r²SCAN+rVV10 run on antimony-doped HfO₂ in the polar Pca2_1 phase, Sb on 18.8% of cation sites with compensating V_O on 4.69% of O sites, stress-free, single Hf₂₆Sb₆O₆₁ special quasirandom structure, collective polarization reversal through the Pbcm intermediate with oxygen crossing the cation planes finished: mean anion travel with respect to the cation sublattice = 0.769 Å, effective charge of an anion over its travel = -2.18 e
r²SCAN+rVV10 run on polar orthorhombic (Pca21) HfO2 with Al on 3.12% of the cation sites and Nb on 3.12% of the cation sites, stress-free, one quasi-random Hf30AlNbO64 cell, uniform polarization reversal with the polar and spacer layers swapping roles finished: mean anion travel with respect to the cation sublattice = 0.546 Å, effective charge of an anion over its travel = -1.95 e
r²SCAN+rVV10 run on polar orthorhombic (Pca21) HfO2 with Yb on 6.25% of the cation sites and compensating vacancies on 1.56% of the O sites, stress-free, one quasi-random Hf30Yb2O63 cell, uniform polarization reversal with the polar and spacer layers swapping roles finished: mean anion travel with respect to the cation sublattice = 0.544 Å, effective charge of an anion over its travel = -1.94 e
r²SCAN+rVV10 run on Sn-doped polar orthorhombic HfO₂ (Pca2₁) with Sn on 18.8% of cation sites, stress-free, single Hf₂₆Sn₆O₆₄ special quasirandom structure, collective polarization reversal through the Pbcm intermediate with oxygen crossing the cation planes finished: mean anion travel with respect to the cation sublattice = 0.737 Å, effective charge of an anion over its travel = -2.07 e
r²SCAN+rVV10 run on wurtzite AlN:Si with 18.8% cation-site substitution and 6.25% of cation sites vacant for charge compensation, 0 GPa, one Al₃₆Si₉N₄₈ quasirandom supercell, spatially uniform +P to −P switching through P6_3/mmc finished: mean anion travel with respect to the cation sublattice = 1.173 Å, effective charge of an anion over its travel = -2.99 e
r²SCAN+rVV10 run on polar orthorhombic (Pca21) HfO2 with La on 3.12% of the cation sites and Nb on 3.12% of the cation sites, stress-free, one quasi-random Hf30LaNbO64 cell, uniform polarization reversal with oxygen crossing the cation planes, through Pbcm finished: mean anion travel with respect to the cation sublattice = 0.694 Å, effective charge of an anion over its travel = -2.04 e
r²SCAN+rVV10 run on polar orthorhombic (Pca21) ZrO2 with Y on 6.25% of the cation sites, Ti on 3.12% of the cation sites and compensating vacancies on 1.56% of the O sites, stress-free, one quasi-random Zr29Y2TiO63 cell, uniform polarization reversal with the polar and spacer layers swapping roles finished: mean anion travel with respect to the cation sublattice = 0.522 Å, effective charge of an anion over its travel = -1.97 e
r²SCAN+rVV10 run on polar orthorhombic (Pca21) Hf0.5Zr0.5O2 with Bi on 12.5% of the cation sites and compensating vacancies on 3.12% of the O sites, stress-free, one quasi-random Hf14Zr14Bi4O62 cell, uniform polarization reversal with oxygen crossing the cation planes, through Pbcm finished: mean anion travel with respect to the cation sublattice = 0.760 Å, effective charge of an anion over its travel = -2.08 e
r²SCAN+rVV10 run on Ce-doped polar orthorhombic Hf₀.₅Zr₀.₅O₂ (Pca2₁) with Ce on 6.25% of cation sites, (111) film, +1% biaxial strain, Hf₁₅Zr₁₅Ce₂O₆₄ SQS cell, homogeneous polarization switching via the tetragonal phase finished: mean anion travel with respect to the cation sublattice = 0.540 Å, effective charge of an anion over its travel = -1.95 e
r²SCAN+rVV10 run on Ce-doped polar orthorhombic ZrO₂ (Pca2₁) with Ce on 6.25% of cation sites, (001) film, -1% biaxial strain, Zr₃₀Ce₂O₆₄ SQS cell, homogeneous polarization switching via Pbcm with O crossing the cation planes finished: mean anion travel with respect to the cation sublattice = 0.714 Å, effective charge of an anion over its travel = -2.00 e
r²SCAN+rVV10 run on Ti-doped polar orthorhombic Hf₀.₅Zr₀.₅O₂ (Pca2₁) with Ti on 9.38% of cation sites, zero stress, single Zr₁₅Hf₁₄Ti₃O₆₄ SQS cell, homogeneous polarization switching with polar and spacer layers interchanged finished: mean anion travel with respect to the cation sublattice = 0.538 Å, effective charge of an anion over its travel = -1.95 e
r²SCAN+rVV10 run on Si-doped polar orthorhombic HfO₂ (Pca2₁) with Si on 3.12% of cation sites, zero external stress, single Hf₃₁SiO₆₄ SQS cell, concerted ferroelectric switching via tetragonal geometry finished: mean anion travel with respect to the cation sublattice = 0.521 Å, effective charge of an anion over its travel = -1.93 e